Computed values

compound & space group & method & density of states within about 0.4 eV of the Fermi level [states/eV per atom] & spin polarisation near the Fermi level [%] & largest spin moment on one atom [μB] \\
\hline
FeNi4Zn3 & P4/mmm, no. 123 & WC & 0.541 & -27.19 & 2.794 \\